According to r2SCAN with spin–orbit coupling, tetragonal BaO5PdY2 (P4/mbm) has a SOC-induced valence-band spin splitting of 0.00 meV, a valence-band spin-splitting constant of 0.00 eV Å, a SOC-induced conduction-band spin splitting of 0.00 meV and a spin-splitting strength α in the conduction band of 0.00 eV Å.
At the r2SCAN with spin–orbit coupling level, Ag9AlS6 (P1) shows a SOC-induced valence-band spin splitting of 33 meV, a SOC-induced conduction-band spin splitting of 0.00 meV and a spin-splitting strength α in the conduction band of 0.13 eV Å.
According to r2SCAN with spin–orbit coupling, orthorhombic Ca11InP9 (Iba2) has a SOC-induced valence-band spin splitting of 0.00 meV and a SOC-induced conduction-band spin splitting of 4 meV.
At the r2SCAN with spin–orbit coupling level, monoclinic ClIn5Se5 (P21/m) shows a SOC-induced valence-band spin splitting of 0.00 meV, a valence-band spin-splitting constant of 0.00 eV Å, a SOC-induced conduction-band spin splitting of 0.00 meV and a spin-splitting strength α in the conduction band of 0.00 eV Å.
At the r2SCAN with spin–orbit coupling level, monoclinic CaLaMgNbO6 (Cm) shows a SOC-induced valence-band spin splitting of 1 meV and a SOC-induced conduction-band spin splitting of 0.00 meV.
At the r2SCAN with spin–orbit coupling level, Li5GaO4 (Pbca) shows a SOC-induced valence-band spin splitting of 0.00 meV, a valence-band spin-splitting constant of 0.00 eV Å, a SOC-induced conduction-band spin splitting of 0.00 meV and a spin-splitting strength α in the conduction band of 0.00 eV Å.
At the r2SCAN with spin–orbit coupling level, rhombohedral CdS (R3m) shows a SOC-induced valence-band spin splitting of 0.00 meV and a SOC-induced conduction-band spin splitting of 0.00 meV.
According to r2SCAN with spin–orbit coupling, rucklidgeite (Bi2PbTe4) has a SOC-induced valence-band spin splitting of 0.00 meV, a valence-band spin-splitting constant of 0.00 eV Å, a SOC-induced conduction-band spin splitting of 0.00 meV and a spin-splitting strength α in the conduction band of 0.00 eV Å.
According to r2SCAN with spin–orbit coupling, monoclinic C14H14N4S4 (C2/c) has a SOC-induced valence-band spin splitting of 0.00 meV, a valence-band spin-splitting constant of 0.00 eV Å, a SOC-induced conduction-band spin splitting of 0.00 meV and a spin-splitting strength α in the conduction band of 0.00 eV Å.
At the r2SCAN with spin–orbit coupling level, YAgF4 (Pnma) shows a SOC-induced valence-band spin splitting of 0.00 meV, a valence-band spin-splitting constant of 0.00 eV Å, a SOC-induced conduction-band spin splitting of 0.00 meV and a spin-splitting strength α in the conduction band of 0.00 eV Å.
According to r2SCAN with spin–orbit coupling, monoclinic Br8RaTl2 (C2/m) has a SOC-induced valence-band spin splitting of 0.00 meV, a valence-band spin-splitting constant of 0.00 eV Å, a SOC-induced conduction-band spin splitting of 0.00 meV and a spin-splitting strength α in the conduction band of 0.00 eV Å.
At the r2SCAN with spin–orbit coupling level, monoclinic AlO4V (C2/m) shows a SOC-induced valence-band spin splitting of 0.00 meV, a valence-band spin-splitting constant of 0.00 eV Å, a SOC-induced conduction-band spin splitting of 0.00 meV and a spin-splitting strength α in the conduction band of 0.00 eV Å.
According to r2SCAN with spin–orbit coupling, rhombohedral AuS2Sc (R3m) has a SOC-induced valence-band spin splitting of 24 meV, a valence-band spin-splitting constant of 0.42 eV Å, a SOC-induced conduction-band spin splitting of 2 meV and a spin-splitting strength α in the conduction band of 0.13 eV Å.
At the r2SCAN with spin–orbit coupling level, CaSiO3 (C2/m) shows a SOC-induced valence-band spin splitting of 0.00 meV, a valence-band spin-splitting constant of 0.00 eV Å, a SOC-induced conduction-band spin splitting of 0.00 meV and a spin-splitting strength α in the conduction band of 0.00 eV Å.
At the r2SCAN with spin–orbit coupling level, orthorhombic CuMgScSe3 (Cmcm) shows a SOC-induced valence-band spin splitting of 0.00 meV, a valence-band spin-splitting constant of 0.00 eV Å, a SOC-induced conduction-band spin splitting of 0.00 meV and a spin-splitting strength α in the conduction band of 0.00 eV Å.
At the r2SCAN with spin–orbit coupling level, monoclinic Na2O3Te (P21/c) shows a SOC-induced valence-band spin splitting of 0.00 meV, a valence-band spin-splitting constant of 0.00 eV Å, a SOC-induced conduction-band spin splitting of 0.00 meV and a spin-splitting strength α in the conduction band of 0.00 eV Å.
According to r2SCAN with spin–orbit coupling, tetragonal BrH4P (P4/nmm) has a SOC-induced valence-band spin splitting of 0.00 meV, a valence-band spin-splitting constant of 0.00 eV Å, a SOC-induced conduction-band spin splitting of 0.00 meV and a spin-splitting strength α in the conduction band of 0.00 eV Å.
According to r2SCAN with spin–orbit coupling, monoclinic C11H15NO4 (P21) has a SOC-induced valence-band spin splitting of 0.00 meV and a SOC-induced conduction-band spin splitting of 0.00 meV.
At the r2SCAN with spin–orbit coupling level, orthorhombic Bi2GaLiRb2 (Ibam) shows a SOC-induced valence-band spin splitting of 0.00 meV, a valence-band spin-splitting constant of 0.00 eV Å, a SOC-induced conduction-band spin splitting of 0.00 meV and a spin-splitting strength α in the conduction band of 0.00 eV Å.
At the r2SCAN with spin–orbit coupling level, RaLa2F8 (C2/m) shows a SOC-induced valence-band spin splitting of 0.00 meV, a valence-band spin-splitting constant of 0.00 eV Å, a SOC-induced conduction-band spin splitting of 0.00 meV and a spin-splitting strength α in the conduction band of 0.00 eV Å.
According to r2SCAN with spin–orbit coupling, skutterudite Co2Ge3Te3 has a SOC-induced valence-band spin splitting of 0.00 meV, a valence-band spin-splitting constant of 0.00 eV Å, a SOC-induced conduction-band spin splitting of 0.00 meV and a spin-splitting strength α in the conduction band of 0.00 eV Å.
According to r2SCAN with spin–orbit coupling, triclinic C18H54B2P2Si4 (P-1) has a SOC-induced valence-band spin splitting of 0.00 meV, a valence-band spin-splitting constant of 0.00 eV Å, a SOC-induced conduction-band spin splitting of 0.00 meV and a spin-splitting strength α in the conduction band of 0.00 eV Å.
According to r2SCAN with spin–orbit coupling, orthorhombic B4BaO7 (Pnma) has a SOC-induced valence-band spin splitting of 0.00 meV, a valence-band spin-splitting constant of 0.00 eV Å, a SOC-induced conduction-band spin splitting of 0.00 meV and a spin-splitting strength α in the conduction band of 0.00 eV Å.
According to r2SCAN with spin–orbit coupling, monoclinic B2Ba2S6Sr (C2/m) has a SOC-induced valence-band spin splitting of 0.00 meV, a valence-band spin-splitting constant of 0.00 eV Å, a SOC-induced conduction-band spin splitting of 0.00 meV and a spin-splitting strength α in the conduction band of 0.00 eV Å.
According to r2SCAN with spin–orbit coupling, orthorhombic B6LiSi (Cmce) has a SOC-induced valence-band spin splitting of 0.00 meV, a valence-band spin-splitting constant of 0.00 eV Å, a SOC-induced conduction-band spin splitting of 0.00 meV and a spin-splitting strength α in the conduction band of 0.00 eV Å.
At the r2SCAN with spin–orbit coupling level, BaSn3O4 (P-62c) shows a SOC-induced valence-band spin splitting of 0.00 meV and a SOC-induced conduction-band spin splitting of 0.00 meV.
According to r2SCAN with spin–orbit coupling, KZnSb (P-6m2) has a SOC-induced valence-band spin splitting of 0.00 meV and a SOC-induced conduction-band spin splitting of 0.00 meV.
At the r2SCAN with spin–orbit coupling level, trigonal Be2F8KTl3 (P-3m1) shows a SOC-induced valence-band spin splitting of 0.00 meV, a valence-band spin-splitting constant of 0.00 eV Å, a SOC-induced conduction-band spin splitting of 0.00 meV and a spin-splitting strength α in the conduction band of 0.00 eV Å.
According to r2SCAN with spin–orbit coupling, monoclinic C4H14F4N2Si (P21/c) has a SOC-induced valence-band spin splitting of 0.00 meV, a valence-band spin-splitting constant of 0.00 eV Å, a SOC-induced conduction-band spin splitting of 0.00 meV and a spin-splitting strength α in the conduction band of 0.00 eV Å.
At the r2SCAN with spin–orbit coupling level, monoclinic Br3CsGa (P21/c) shows a SOC-induced valence-band spin splitting of 0.00 meV, a valence-band spin-splitting constant of 0.00 eV Å, a SOC-induced conduction-band spin splitting of 0.00 meV and a spin-splitting strength α in the conduction band of 0.00 eV Å.
At the r2SCAN with spin–orbit coupling level, triclinic C18H14F4N2O2 (P-1) shows a SOC-induced valence-band spin splitting of 0.00 meV, a valence-band spin-splitting constant of 0.00 eV Å, a SOC-induced conduction-band spin splitting of 0.00 meV and a spin-splitting strength α in the conduction band of 0.00 eV Å.
At the r2SCAN with spin–orbit coupling level, hexagonal Ge2K3O7Sc (P63/mmc) shows a SOC-induced valence-band spin splitting of 0.00 meV, a valence-band spin-splitting constant of 0.00 eV Å, a SOC-induced conduction-band spin splitting of 0.00 meV and a spin-splitting strength α in the conduction band of 0.00 eV Å.